Simulation summary

At the r²SCAN level, monoclinic Ba₂Ga₂Ge₂As (C2/m, #12) shows an interband part of Im ε(ω) at a photon energy of 0.5 eV of 15, an interband part of Im ε(ω) at a photon energy of 0.75 eV of 16, an interband part of Im ε(ω) at a photon energy of 1 eV of 21, an interband part of Im ε(ω) at a photon energy of 1.25 eV of 20, an interband part of Im ε(ω) at a photon energy of 1.5 eV of 21 and an interband part of Im ε(ω) at a photon energy of 2 eV of 14.